Calculated properties

Task: estimate the SevenNet-l3i5 (machine-learned potential) result for a neutral Cd vacancy in CdZnTe2 (space group R3m) (28-atom cell, from the pure elements).
Answer: E<sub>f</sub> 1.42 eV

Q: What does vdW-DF-cx give for Va<sub>S</sub><sup>0</sup> (next to 3 Nb) in NbWS<sub>2</sub>Se<sub>2</sub> (space group P3m1, trigonal) (vs. pure elements, 24 atoms/cell) (remark: doubtful: it includes the strain energy of another functional's geometry)?
A: The E<sub>f</sub> is 3.30 eV.

Task: estimate the PET-OMat-S (machine-learned potential) result for Va<sub>Sb</sub><sup>0</sup> in In<sub>3</sub>PAsSb (space group P3m1, trigonal) (vs. pure elements, 24 atoms/cell).
Answer: E<sub>f</sub> 1.56 eV

Q: What does DFT (PBEsol) give for Va<sub>Na</sub><sup>0</sup> (site 2 of 2) in β-NaS (space group P6<sub>3</sub>/mmc, hexagonal) (32-atom simulation cell, Na-rich chemical potentials)?
A: The E<sub>f</sub> is 2.32 eV.

Q: What does DFT (PBEsol) give for a neutral Ga-on-P antisite (next to 1 Ga and 3 In) in In2GaP3 (space group P3m1) (24-atom cell, from the pure elements) (remark: doubtful)?
A: The E<sub>f</sub> is 1.87 eV.

Q: What does DFT (PBE) give for a neutral N vacancy (next to 2 Ge and 1 Si) in Ge3Si3N8 (space group P-6) (28-atom cell, from the pure elements)?
A: The E<sub>f</sub> is 2.84 eV.

Q: What does PBE+D3(BJ) give for Va<sub>Sb</sub><sup>0</sup> (next to 1 Ga and 3 In) in InGa<sub>2</sub>Sb<sub>3</sub> (indium gallium antimonide) (space group P3m1, trigonal) (vs. pure elements, 24 atoms/cell) (remark: doubtful: it includes the strain energy of another functional's geometry)?
A: The E<sub>f</sub> is 2.05 eV.

Q: What does MACE-MPA-0 (machine-learned potential) give for Va<sub>Si</sub><sup>0</sup> (site 1 of 4) in GeSi<sub>2</sub>N<sub>4</sub> (space group Pm, monoclinic) (vs. pure elements, 28 atoms/cell)?
A: The E<sub>f</sub> is 11.46 eV.

Q: What does DFT (PBE) give for Va<sub>Si</sub><sup>0</sup> (site 1 of 2) in SnGeSi<sub>2</sub>O<sub>8</sub> (space group Imm2, orthorhombic) (vs. pure elements, 36 atoms/cell) (remark: doubtful: it includes the strain energy of another functional's geometry)?
A: The E<sub>f</sub> is 13.05 eV.

Q: What does rVV10 give for a neutral Se vacancy (site 5 of 7) in GeBiSb3Se7 (space group P3m1) (36-atom cell, from the pure elements)?
A: The E<sub>f</sub> is 1.56 eV.

Q: What does MACE-MPA-0 (machine-learned potential) give for Va<sub>Al</sub><sup>0</sup> in MgInAlO<sub>4</sub> (magnesium indium aluminum oxide) (space group R3m, rhombohedral) (vs. pure elements, 28 atoms/cell)?
A: The E<sub>f</sub> is 10.86 eV.

Task: estimate the DFT (PBE) result for a neutral Ru-on-Ti antisite in B2 TiRu (space group Pm-3m) (32-atom cell, Ti-rich).
Answer: E<sub>f</sub> 4.22 eV

Q: What does SevenNet-0 (machine-learned potential) give for Va<sub>Zr</sub><sup>0</sup> in MgZn2-type ZrRu<sub>2</sub> (36-atom simulation cell, Ru-rich chemical potentials)?
A: The E<sub>f</sub> is 2.08 eV.

Task: estimate the DFT (PBE) result for Va<sub>As</sub><sup>0</sup> in pyrite-type PdAs<sub>2</sub> (24-atom simulation cell, Pd-rich chemical potentials) (remark: doubtful: it includes the strain energy of another functional's geometry).
Answer: E<sub>f</sub> 1.01 eV

Task: estimate the DFT (PBE) result for Va<sub>O</sub><sup>0</sup> (next to 2 Ir and 1 Ti) in TiIrO<sub>4</sub> (titanium iridium oxide) (space group Cmmm, orthorhombic) (vs. pure elements, 24 atoms/cell).
Answer: E<sub>f</sub> 3.44 eV

Q: What does r2SCAN+D4 give for Va<sub>P</sub><sup>0</sup> in AlB<sub>3</sub>P<sub>2</sub>Sb<sub>2</sub> (space group Cmm2, orthorhombic) (vs. pure elements, 32 atoms/cell) (remark: doubtful: it includes the strain energy of another functional's geometry)?
A: The E<sub>f</sub> is 0.91 eV.

Task: estimate the r2SCAN meta-GGA result for a neutral Sn-on-Hf antisite in Hf2CSn MAX phase (space group P63/mmc) (32-atom cell, from the pure elements).
Answer: E<sub>f</sub> 4.75 eV

Task: estimate the DFT (PBEsol) result for Va<sub>Cd</sub><sup>0</sup> in CdIn<sub>2</sub>Se<sub>4</sub> (cadmium indium selenide) (space group P-42m, tetragonal) (vs. pure elements, 28 atoms/cell).
Answer: E<sub>f</sub> 2.67 eV

Task: estimate the optB88-vdW result for a neutral O vacancy (site 3 of 3) in HfTi3O8 (space group Cmmm) (24-atom cell, from the pure elements) (remark: doubtful: it includes the strain energy of another functional's geometry).
Answer: E<sub>f</sub> 5.35 eV

Task: estimate the DFT (PBEsol) result for Va<sub>C</sub><sup>0</sup> in Hf<sub>4</sub>C<sub>3</sub>N (space group Pm-3m, cubic) (vs. pure elements, 32 atoms/cell) (remark: doubtful: it includes the strain energy of another functional's geometry).
Answer: E<sub>f</sub> 1.54 eV

Task: estimate the DFT-LDA result for Va<sub>Si</sub><sup>0</sup> (site 3 of 5) in ordered Si<sub>0.5</sub>Ge<sub>0.5</sub> (space group Cm, monoclinic) (30-atom simulation cell, Ge-rich chemical potentials) (remark: doubtful: it includes the strain energy of another functional's geometry).
Answer: E<sub>f</sub> 3.13 eV

Task: estimate the DFT (PBEsol) result for Ge<sub>Hf</sub><sup>0</sup> (site 1 of 2) in Hf<sub>2</sub>GeSiO<sub>8</sub> (space group I-4, tetragonal) (vs. pure elements, 24 atoms/cell) (remark: doubtful).
Answer: E<sub>f</sub> 7.51 eV

Q: What does SevenNet-l3i5 (machine-learned potential) give for O<sub>i</sub><sup>0</sup> in alpha-quartz SiO<sub>2</sub> (space group P3<sub>1</sub>21, trigonal) (27-atom simulation cell, O-rich chemical potentials)?
A: The E<sub>f</sub> is 2.29 eV.

Q: What does DFT (PBEsol) give for Va<sub>Zn</sub><sup>0</sup> in ordered Mg<sub>0.5</sub>Zn<sub>0.5</sub>O (space group R-3m, rhombohedral) (vs. pure elements, 32 atoms/cell)?
A: The E<sub>f</sub> is 4.82 eV.

Q: What does PET-OMat-S (machine-learned potential) give for Va<sub>Fe</sub><sup>0</sup> (next to 10 Fe and 4 P) in Fe<sub>3</sub>P (iron phosphide) (space group I-4, tetragonal) (32-atom simulation cell, Fe-rich chemical potentials)?
A: The E<sub>f</sub> is 0.99 eV.

Q: What does PET-MAD-S 1.6 (machine-learned potential) give for P<sub>Ru</sub><sup>0</sup> in ScRuP (scandium ruthenium phosphide) (space group P-62m, hexagonal) (vs. pure elements, 27 atoms/cell)?
A: The E<sub>f</sub> is 1.13 eV.

Task: estimate the DFT (PBE) result for a neutral Si vacancy in HfSiS (space group P4/nmm) (under -1% of biaxial strain in the (001) plane, 24-atom cell, from the pure elements) (remark: doubtful: it includes the strain energy of another functional's geometry).
Answer: E<sub>f</sub> 1.87 eV

Task: estimate the DFT (PBEsol) result for a neutral In-on-Sn antisite in Nb6InSn (space group Pm-3) (32-atom cell, from the pure elements).
Answer: E<sub>f</sub> 0.82 eV

Task: estimate the MACE-MPA-0 (machine-learned potential) result for B<sub>i</sub><sup>0</sup> in ordered W<sub>0.25</sub>Mo<sub>0.75</sub>N (space group P-6m2, hexagonal) (vs. pure elements, 32 atoms/cell).
Answer: E<sub>f</sub> 3.57 eV

Task: estimate the MACE-MPA-0 (machine-learned potential) result for Va<sub>Cl</sub><sup>0</sup> (next to 5 Ag and 1 Na) in NaAg<sub>3</sub>Cl<sub>2</sub>Br<sub>2</sub> (space group P4mm, tetragonal) (vs. pure elements, 32 atoms/cell).
Answer: E<sub>f</sub> 2.02 eV

Q: What does DFT (PBE) give for a neutral Ir-on-Pd antisite (7-fold site) in IrPd2NiGe2 (space group P21/m) (24-atom cell, from the pure elements)?
A: The E<sub>f</sub> is 1.16 eV.

Task: estimate the DFT (PBE) result for Va<sub>Mg</sub><sup>0</sup> (site 2 of 3) in ordered Mg<sub>0.5</sub>Zn<sub>0.5</sub>Se (space group P3m1, trigonal) (vs. pure elements, 36 atoms/cell).
Answer: E<sub>f</sub> 4.84 eV